First-principles data

According to r2SCAN+rVV10, Sb5Se8 in F-43m has a reflection dip wavelength λ_dip of 720 nm and a dip reflectance of 35 %. According to HSE06, PbMnPa2O8 in Cmmm has a calculated band gap of 0.60 eV. According to r2SCAN, Cs3KSe2O6 in P-3m1 has a splitting of the top two valence bands of 0.00 eV. According to r2SCAN+U, the cesium lithium molybdenum fluoride Cs2LiMoF6 in Fm-3m has a shortest Mo–F bond length of 2.09 Å, a shortest Li–F bond length of 2.24 Å and a shortest Cs–F bond length of 3.06 Å. According to r2SCAN+rVV10, TlS2O6F2 in P-3 has a formation energy from the elements of -1.45 eV per atom. At the r2SCAN level, Zr4SiC2Sb in P-6m2 shows an imaginary part of the interband dielectric function at 3 eV of 14 and an imaginary part of the interband dielectric function at 5 eV of 8.8. According to r2SCAN, Rb2BrClF8 in Immm has an electron DOS mass mde of 6.6 m_0, an electron effective density of states (Nc) at 300 K of 4.2e+20 per cm³, an energy separation to the next conduction band of 0.01 eV, an effective mass of a hole (m*h) of 6.3 m_0, a mh* (DOS) of 8.6 m_0 and a valence band effective density of states Nv at 300 K of 6.3e+20 per cm³. At the r2SCAN+rVV10 level, C13H14N2O4 in P21 shows a mh* along b of 1.6 m_0, a mh at 2° to [100] of 7.0 m_0 and a hole effective mass at 2 degrees from the direction perpendicular to the ab plane of 18 m_0. According to r2SCAN+U+rVV10 shifted to the HSE06 gap, WCsOBr4 in C2 has a calculated offset of the absorption onset above the band gap of 0.64 eV, an absorption threshold for vertical transitions at α = 10 μm⁻¹ of 2.99 eV, a 589 nm absorption coefficient due to k-conserving transitions of 0.43 per μm and a photovoltaic efficiency limit of a 0.5 μm film from direct optical transitions of 14.5 %. According to r2SCAN, the gallium aluminum oxide GaAlO3 in Pna21 has a ratio of bulk to shear moduli (K/G) of 2.29, a vl of 8.14 km/s, a sound velocity vT (shear mode) of 4.28 km/s, a Debye-averaged speed of sound of 4.78 km/s, a T_Debye of 670 K and a lower limit of lattice thermal conductivity of 2.1 W/m·K. According to r2SCAN+rVV10, the francium rubidium thallium bromide Fr2RbTlBr6 in Fm-3m has a shortest Tl–Br bond length of 2.73 Å, a shortest Rb–Br bond length of 3.16 Å and a shortest Fr–Br bond length of 4.17 Å. According to r2SCAN+rVV10, K2TlNpCl6 in P21/c has a saturation magnetization of 0.15 T. At the r2SCAN+rVV10 level, the thallium holmium erbium telluride Tl3HoEr2Te6 in C2/m shows a formation energy from the elements of -1.22 eV per atom. At the r2SCAN level, the yttrium magnesium rhodium germanide Y2MgRh4Ge3 in P-4m2 shows an unscreened free-carrier plasma energy ħω_p of 4.00 eV, an unscreened plasma energy (minimum over polarisation directions) of 3.72 eV, a lowest plasmon frequency of 16.65 eV, a fraction of incident sunlight absorbed by an opaque specimen of 42 %, a T_lum (film thickness 10 nm) of 26 % and a hyperbolic spectral bandwidth Δ(ħω) of 0.00 eV. At the r2SCAN level, the Ca-Pd-Al compound Ca3Pd4Al4 in Immm (remark: metallic, and in good metals electrons carry most of the heat) shows a ratio of bulk to shear moduli (K/G) of 2.67, a vl of 5.01 km/s, a sound velocity vT (shear mode) of 2.50 km/s, a Debye-averaged speed of sound of 2.81 km/s, a T_Debye of 311 K and a lower limit of lattice thermal conductivity of 0.77 W/m·K. At the r2SCAN+U level, the scandium vanadium oxide Sc2V3O8 in P-1 shows an energy above hull (E_hull) of 9 meV atom⁻¹ and a crystal density of 4.34 g/cm3. According to r2SCAN+rVV10, HgCsSbTe3 in Cmc21 has an electron DOS mass mde of 0.73 m_0, an electron effective density of states (Nc) at 300 K of 1.6e+19 per cm³, an energy separation to the next conduction band of 0.73 eV, an effective mass of a hole (m*h) of 0.39 m_0, a mh* (DOS) of 0.57 m_0 and a valence band effective density of states Nv at 300 K of 1.1e+19 per cm³. According to r2SCAN+rVV10, LiSbPo2 in C2/c has a number of electrons in occupied 5s states per Sb atom of 1.9, an occupied Sb 5s band centre relative to EF of -8.89 eV, a number of electrons in occupied 5p states per Sb atom of 2.9, an occupied Sb 5p band centre relative to EF of -3.28 eV, a number of electrons in occupied 6p states per Po atom of 4.5 and an occupied Po 6p band centre relative to EF of -2.14 eV. According to r2SCAN, the Sr-Ca-Zn-Al compound SrCaZnAl in Amm2 has a formation energy from the elements of -0.21 eV per atom. At the r2SCAN+U shifted to the HSE06 gap level, the barium calcium molybdenum oxide Ba3CaMo2O9 in C2 shows a principal index of refraction at λ = 589 nm with vibration direction 13° from c of 2.14, an index of refraction for b-polarized light (589 nm) of 1.91 and a principal refractive index at 589 nm (12° from a) of 2.92. At the r2SCAN level, Y6SnP2Se3 in C2/m shows a ⟨q_Bader⟩(Y) of 1.77 e, a ⟨q_Bader⟩(Sn) of -1.94 e, a ⟨q_Bader⟩(P) of -2.04 e and a ⟨q_Bader⟩(Se) of -1.52 e. At the r2SCAN+rVV10 shifted to the HSE06 gap level, C12H15N3O4 in P1 shows an absorption threshold for vertical transitions at α = 1 μm⁻¹ of 3.87 eV, a calculated offset of the absorption onset above the band gap of 0.05 eV, an absorption threshold for vertical transitions at α = 10 μm⁻¹ of 4.09 eV, a 589 nm absorption coefficient due to k-conserving transitions of 0.00 per μm and a photovoltaic efficiency limit of a 0.5 μm film from direct optical transitions of 0.1 %. At the r2SCAN+rVV10 level, the potassium copper plutonium selenide K2Cu2PuSe4 in C2/m shows an abs(m_spin) on Pu (SOC) of 4.13 μ_B. According to r2SCAN, TiPd4Cu5 in P-1 has a N_3d(EF) of Ti in states/(eV·Ti atom) of 1.22, a N_4d(EF) of Pd in states/(eV·Pd atom) of 0.19 and a N_3d(EF) of Cu in states/(eV·Cu atom) of 0.13. At the r2SCAN level, the Rh-Ga-Sn compound RhGaSn3 in C2/m shows a calculated band gap including spin-orbit coupling of 0.00 eV. At the r2SCAN level, the titanium rhodium arsenide Ti6RhAs2 in P-62m shows a formation energy from the elements of -0.79 eV per atom. According to r2SCAN+U, NiZnGe2O6 in C2/c has a single-crystal elastic constant C44 of 76.0 GPa, a single-crystal elastic constant C55 of 52.9 GPa, a single-crystal elastic constant C66 of 52.7 GPa, a single-crystal elastic constant C15 of 38.0 GPa, a single-crystal elastic constant C25 of 31.4 GPa and a single-crystal elastic constant C35 of 16.1 GPa. At the r2SCAN shifted to the HSE06 gap level, Pa2OF8 in C2/m shows a principal index of refraction at λ = 589 nm with vibration direction 8° from c of 1.62, an index of refraction for b-polarized light (589 nm) of 1.64 and a refractive index at 589 nm nearly normal to the bc plane of 1.82. According to r2SCAN, the barium manganese iridium oxide BaMnIrO6 in P312 has a mean Mn spin magnetic moment including the spin polarization it induces of 2.71 μ_B and a mean Ir spin magnetic moment including the spin polarization it induces of 2.68 μ_B. According to r2SCAN, the titanium chromium arsenide TiCrAs in P-62m has a number of electrons in occupied 4p states per As atom of 3.9 and an occupied As 4p band centre relative to EF of -4.83 eV. According to r2SCAN, the Y-Mn-Ag compound Y2MnAg in P4/mmm has a hyperbolic spectral bandwidth Δ(ħω) of 0.00 eV and a mean imaginary part of the interband dielectric function from 800 to 2500 nm of 29. According to r2SCAN, Cu2Ag2AuZn2 in C2/m has a formation energy from the elements of -0.05 eV per atom.